Calculated properties

Ti3Y2O9 in Pnma, No. 62 by r²SCAN -> K_0 184 GPa